At the LC-ωPBE-D3(BJ)/SMD//B3LYP-D4 level, Cl2 oxidation of the Si–H bond of the Si model cluster SiH(SiH3)2–H in water (extra explicit H2O: 3, etchant: 1 mol/L, mechanism: one-step oxidation) (remark: this method missed its lab check) shows a largest free energy barrier at 25 °C measured from the reactants or any preceding minimum of 54.2 kJ/mol and a base-10 logarithm of the per-bond Eyring rate in s⁻¹ at 25 °C and an etchant concentration of 1 mol L⁻¹ of 3.3.
At the ωB97M-V/SMD//B3LYP-D4 level, Si–O bond cleavage in Si(OH)F2-OSiH3 (a cluster model of SiO2) by H3PO4 together with H3O⁺ in aqueous solution (3 additional explicit water molecules, 1 M preassociated etchant, associative pathway) (remark: this method missed its lab check) shows a largest free energy barrier at 25 °C measured from the reactants or any preceding minimum of 55.9 kJ/mol and a log₁₀(k_TST/s⁻¹) per bond (25 °C, [preassociated etchant] = 1 M) of 3.0.
At the r2SCAN-D4/SMD//B3LYP-D4 level, Si–Si oxidation by HO2⁻(aq) in silicon modeled as the SiH(OH)2-SiH3 cluster (1 M etchant, +3 explicit H2O, multi-step oxidation) (remark: this method missed its lab check) shows a largest free energy barrier at 25 °C measured from the reactants or any preceding minimum of 29.1 kJ/mol and a base-10 logarithm of the per-bond Eyring rate in s⁻¹ at 25 °C and an etchant concentration of 1 mol L⁻¹ of 7.7.
At the ωB97M-V/SMD//B3LYP-D4 level, the aqueous cleavage of the Si-O bond of Si(OSiH3)2(CH3)-OSiH3 (a cluster model of a low-k organosilicate) by water (helped by H2PO4⁻) (3 additional explicit H₂O, etchant at 1 mol L⁻¹, associative reaction path) (remark: this method missed its lab check) shows a largest free energy barrier at 25 °C measured from the reactants or any preceding minimum of 84.6 kJ/mol, a base-10 logarithm of the per-bond Eyring rate in s⁻¹ at 25 °C and an etchant concentration of 1 mol L⁻¹ of -2.0 and a log_10 of the second-order transition-state theory rate constant per bond in M⁻¹ s⁻¹ (25 °C, dilute limit) of -2.0.
According to ωB97M-V/C-PCM//B3LYP-D4, the reaction in which peracetic acid oxidizes the Si–Ge bond of the SiGe model cluster SiH2(OH)–GeH3 in water (1 M etchant, +3 explicit H2O, multi-step oxidation) (remark: this method missed its lab check; ωB97M-V's barriers for Ge and SiGe are far above those from measured etch rates) has a largest free energy barrier at 25 °C measured from the reactants or any preceding minimum of 85.6 kJ/mol and a base-10 logarithm of the per-bond Eyring rate in s⁻¹ at 25 °C and an etchant concentration of 1 mol L⁻¹ of -2.2.
At the PBE0-D3(BJ)/SMD//B3LYP-D4 level, the aqueous cleavage of the Ti-O bond of Ti(OH)3-OTi(OH)3 (a cluster model of TiO2) by H2PO4⁻ (3 further explicit waters, etchant at 1 mol/L, a second alternative to the lowest path found, a path on which the metal first binds the new group) (remark: this method missed its lab check; the metal has fewer neighbors than in many solids, so may react far more easily than its film; the metal may hold too few waters; ωB97M-V's barriers on metals are below measured ones; forms with a further bridge, which can be much lower, were left out) shows a largest free energy barrier at 25 °C measured from the reactants or any preceding minimum of 55.2 kJ/mol.
At the PBE0-D3(BJ)/SMD//B3LYP-D4 level, the aqueous cleavage of the Si-N bond of Si(NHSiH3)(NH2)2-NHSiH3 (a cluster model of silicon nitride) by F⁻ (3 further explicit waters, etchant at 1 mol/L, associative path) (remark: this method missed its lab check; ωB97M-V's Si-N barriers are far below those from measured etch rates) shows a largest free energy barrier at 25 °C measured from the reactants or any preceding minimum of 83.0 kJ/mol and a base-10 logarithm of the per-bond Eyring rate in s⁻¹ at 25 °C and an etchant concentration of 1 mol L⁻¹ of -1.8.
At the DLPNO-CCSD(T)/CBS//B3LYP-D4 plus ωB97M-V/SMD solvation level, Si–H bond cleavage by H2O in the SiH(GeH3)F–H cluster model of SiGe in aqueous solution (+3 explicit H2O, pure H2O, associative) (remark: this method missed its lab check) shows a largest free energy barrier at 25 °C measured from the reactants or any preceding minimum of 86.8 kJ/mol and a common logarithm of the transition-state theory (TST) rate per bond per second in pure water at 25 °C of -2.4.
At the ωB97M-V/C-PCM//B3LYP-D4 level, the aqueous cleavage of the Ge-Si bond of GeH(SiH3)F-SiH3 (a cluster model of SiGe) by HF2⁻ (3 further explicit waters, etchant at 1 mol/L, associative path) (remark: this method missed its lab check; rough, as its top isn't a saddle; ωB97M-V's barriers for Ge and SiGe are far above those from measured etch rates) shows a largest free energy barrier at 25 °C measured from the reactants or any preceding minimum of 144.4 kJ/mol and a base-10 logarithm of the per-bond Eyring rate in s⁻¹ at 25 °C and an etchant concentration of 1 mol L⁻¹ of -12.5.
According to r2SCAN-D4/SMD//B3LYP-D4, the aqueous cleavage of the Si-Sb bond of SiH2(OH)-SbH2 (a cluster model of antimony-doped silicon) by HF (3 additional explicit H₂O, etchant at 1 mol L⁻¹, associative reaction path) (remark: this method missed its lab check) has a largest free energy barrier at 25 °C measured from the reactants or any preceding minimum of 49.3 kJ/mol and a base-10 logarithm of the per-bond Eyring rate in s⁻¹ at 25 °C and an etchant concentration of 1 mol L⁻¹ of 4.2.
At the ωB97M-V/C-PCM//B3LYP-D4 level, the wet chemical oxidation of the Ge-Si bond in SiGe (cluster model Ge(SiH3)(OH)2-SiH3) by aqueous H2O2 (1 further explicit water, etchant at 1 mol/L, multistep oxidation) (remark: this method missed its lab check; ωB97M-V's barriers for Ge and SiGe are far above those from measured etch rates) shows a largest free energy barrier at 25 °C measured from the reactants or any preceding minimum of 97.6 kJ/mol and a base-10 logarithm of the per-bond Eyring rate in s⁻¹ at 25 °C and an etchant concentration of 1 mol L⁻¹ of -4.3.
According to ωB97M-V/SMD//B3LYP-D4, the SiON wet-etch step in which HF cleaves the Si-N bond of the model cluster Si(OSiH3)3-NHSiH3 in water (3 additional explicit H₂O, etchant at 1 mol L⁻¹, associative reaction path) (remark: this method missed its lab check; ωB97M-V's Si-N barriers are far below those from measured etch rates) has a largest free energy barrier at 25 °C measured from the reactants or any preceding minimum of 57.9 kJ/mol, a base-10 logarithm of the per-bond Eyring rate in s⁻¹ at 25 °C and an etchant concentration of 1 mol L⁻¹ of 2.7 and a log_10 of the second-order transition-state theory rate constant per bond in M⁻¹ s⁻¹ (25 °C, dilute limit) of 2.7.
At the ωB97M-V/SMD//B3LYP-D4 level, the aqueous cleavage of the Si-O bond of Si(OH)2-O in the ring Si(OH)2O(Si(OH)2O)3 (a cluster model of SiO2) by HF with H3O⁺ (3 further explicit waters, etchant at 1 mol/L, its parts already together, an alternative to the lowest path found, associative path) (remark: this method missed its lab check) shows a largest free energy barrier at 25 °C measured from the reactants or any preceding minimum of 47.0 kJ/mol.
At the ωB97M-V/C-PCM//B3LYP-D4 level, the aqueous oxidation of the Si-B bond of SiH2(OH)-BH3⁻ (a cluster model of boron-doped silicon) by peracetic acid (extra explicit H2O: 3, etchant: 1 mol/L, mechanism: one-step oxidation) (remark: this method missed its lab check) shows a largest free energy barrier at 25 °C measured from the reactants or any preceding minimum of 103.4 kJ/mol and a base-10 logarithm of the per-bond Eyring rate in s⁻¹ at 25 °C and an etchant concentration of 1 mol L⁻¹ of -5.3.
According to PBE0-D3(BJ)/SMD//B3LYP-D4, the aqueous cleavage of the Zn-O bond of Zn(OH)(H2O)2-OIn(OH)2(H2O) (a cluster model of an oxide of In, Ga, Zn or Sn, such as IGZO or ITO) by water (pure-water hydrolysis, 3 explicit water molecules added) (remark: this method missed its lab check; the metal has fewer neighbors than in many solids, so may react far more easily than its film; the metal may hold too few waters; ωB97M-V's barriers on metals are below measured ones; forms with a further bridge, which can be much lower, were left out) has a largest free energy barrier at 25 °C measured from the reactants or any preceding minimum of 41.8 kJ/mol and a common logarithm of the transition-state theory (TST) rate per bond per second in pure water at 25 °C of 5.5.
According to ωB97M-V/C-PCM//B3LYP-D4, the aqueous cleavage of the Mo-O bond of MoO2(OH)-OMoO2OH (a cluster model of MoO3) by HBr (3 further explicit waters, etchant at 1 mol/L, its parts already together, a path on which the metal first binds the new group) (remark: this method missed its lab check; the vibrations don't confirm a saddle; the metal has fewer neighbors than in many solids, so may react far more easily than its film; the metal may hold too few waters; ωB97M-V's barriers on metals are below measured ones; forms with a further bridge, which can be much lower, were left out) has a largest free energy barrier at 25 °C measured from the reactants or any preceding minimum of 41.0 kJ/mol and a log₁₀(k_TST/s⁻¹) per bond (25 °C, [preassociated etchant] = 1 M) of 5.6.